DFT results

CH4N2S (P4/nmm) by r²SCAN+D3(BJ) => Voigt–Reuss–Hill shear modulus 8.60 GPa, Hill-averaged Young's modulus 22.96 GPa, elastic stiffness c11 31.18 GPa, elastic stiffness c12 12.76 GPa, elastic stiffness c13 18.71 GPa
CdZn4Se4Te (R3m) by Stillinger-Weber (force field) => Voigt–Reuss–Hill shear modulus 28.92 GPa, Hill-averaged Young's modulus 76.01 GPa, elastic stiffness c11 125.3 GPa, elastic stiffness c12 55.75 GPa, elastic stiffness c13 41.43 GPa, elastic stiffness c33 95.12 GPa